Formula  Space group  System  Functional  Remark  Result
a shorted capacitor of polar (Pca21) Hf0.5Zr0.5O2 (001) between ZrN(110) electrodes  -  8 cation planes thick, ordered alloy, rock-salt ZrN strained to fit the film, abrupt single-domain model, polarization counted from cubic fluorite  r²SCAN+rVV10  not checked against measurements; the electrode is strained by up to 6.4%; an electrode reconstructed  through-thickness electric field in the film (positive along P, negative against it) -1.4 MV/cm
SiBr4 + Si2Cl6 → SiBr3SiCl3 + SiBrCl3 (silylation, gas phase)  -  -  PW6B95-D3(BJ)//ωB97X-D3(BJ)  not checked against measurements  heat of reaction ΔH at 298 K -7.9 kJ mol⁻¹
ordered Ga0.75Al0.25P  P-43m  Ti-for-Ga substitution, ordered alloy  r²SCAN with HSE06 band edges  less sure for a partly filled d or f shell; this method missed its lab check  (+/0) defect level above the top of the valence band 0.93 eV; (+/0) defect level below the bottom of the conduction band 1.36 eV; (0/-) defect level above the top of the valence band 1.75 eV; (0/-) defect level below the bottom of the conduction band 0.54 eV
monoclinic zirconia  -  C interstitial, N↑ − N↓ equivalent to 1 μB at q = -1 and 0 μB at q = -2, higher-lying local minimum at q = -2  DD-r²SCAN  one charge is never the lowest (negative U)  configuration-coordinate difference ΔQ between the q = -1 and q = -2 equilibrium geometries 2.20 amu^½ Å; maximum atomic displacement between charge states -1 and -2 0.15 Å
fluorinated beta-Ga2O3(010), 11.6 F/nm²  -  ligand transfer F* + Hhfac → hfac* + HF, which hands hfac to a top Ga atom (originally bonded to 3 F and 2 O), simulation cell with a 1.37 nm² cross-section parallel to the surface  HSE06-D3(BJ)//r²SCAN+rVV10  r2SCAN+rVV10 missed its lab check on barriers; a lower path may exist; a more strongly bound state lies off this path; the surface is metastable, as it has a lower form  overall barrier including desorption (largest rise from any state to a later one) 0.79 eV
clean Mo(110) surface after addition of 4.8 F/nm²  -  recoil ejection of MoF2 from the surface, kick along the outward normal to the group MoF2 as a whole with ligands that it shared with its neighbours, which has 10 Mo-Mo and 4 F-Mo bonds to the surface and whose Mo lies 1.37 Å below the highest atom, 0.84 nm² cell at 0 K  PBEsol on r²SCAN geometries  the same calculation in r2SCAN missed its lab check on differences between elements' cohesive energies  rigid separation energy of neutral MoF2 from the surface (no atoms relaxed) 11.88 eV
aluminum nitride  -  S-for-N substitution neighboring a S-for-N substitution, charge 0, atom: S with 4 Al at 2.20 to 2.42 Å, part of the defect  r²SCAN ΔSCF  such values missed their lab check, which had only other elements  S 2p binding energy minus that of sulfur substituting for nitrogen in charge state +1 -0.79 eV; initial-state contribution to the S 2p core-level shift relative to substitutional S on the N site in charge state +1 -0.70 eV; final-state component of the S 2p CLS (vs. S_N with q = +1) -0.09 eV
hexagonal wurtzite Al0.67Sc0.33N(0001) slab between the Ti-terminated (111) surfaces of two TiN electrodes shorted together  -  8 cation planes thick, ordered alloy with zigzag chains of the rarer cation, rock-salt TiN strained to fit the film, abrupt single-domain model, polarized from bottom to top, with one added N atom in the layer of cation plane 2 from the bottom, one per 55 Å², neutral cell  r²SCAN+rVV10  not checked against measurements; the electrode is strained by up to 5.6%  formation energy of the added N, relative to N2 at 0 K, uncorrected 1.51 eV; Bader electron transfer from the defect to the bottom electrode atoms -0.32; defect-induced Bader electron gain of the top electrode's own atoms -0.02; Bader charge of the added N -1.45 e
zircon-type hafnium silicate  -  Sn-for-Hf substitution, total magnetic moment 1 μB for q = +1 and 0 μB for q = 0  DD-r²SCAN  from an extrapolated curve; such values missed their lab check  relaxation energy in charge state +1, from the equilibrium geometry of charge state 0 1.48 eV; Huang–Rhys factor on the q = +1 potential energy surface, starting from the q = 0 structure 43
fluorinated m-HfO2(-111) slab with 18.3 F atoms per nm² of surface  -  C atom (bonded to 2 H, C and Al; one of 2 alike) of intact adsorbed AlEt3, surface coverage 0.76 nm⁻²  PBEsol ΔSCF on r²SCAN+rVV10 geometries  not checked against measurements; the surface is metastable, as it has a lower form; partly dissociated, with a bond stretched by over 18%; a bond of the surface opens  C 1s CLS (ref. C bonded to 2 H, C and Al in AlEt3 gas) 0.11 eV
gas-phase dissociative ionization e⁻ + GaCl2(NEtMe) → GaCl(NEtMe) + Cl⁺ + 2 e⁻  -  -  CCSD(T)//ωB97X-D3(BJ)  not checked against measurements  0 K thermochemical threshold energy 17.28 eV
hexagonal lanthanum oxide  P-3m1  Ge-for-La substitution neighboring an O interstitial, charge +2, spin 1/2, about C1 symmetry, nucleus: O with 1 O at 1.32 Å and 5 La at 2.61 to 3.20 Å, 1.32 Å from the atom with the most spin  r²SCAN on HSE06 geometries  -  electric quadrupole interaction constant eQV_zz/h of O-17 -14.2 MHz; Voronoi atomic spin population ρ 0.345 electrons